Computed values

According to DFT-PBE, V2NbTaO10 [Pm] (remark: doubtful) has a mean electron mass of 1.75 m_e.